Simulation summary

YSeF in P63/mmc, (11-20) surface, 3.9 Å film by r2SCAN+SOC => surface energy 0.38 J/m2
chalcopyrite CdGeP2 in I-42d, Ta substituting for Ge, 1 in 8 by r²SCAN => net spin moment of the cell 1 μB, largest spin moment on one atom 0.446 μB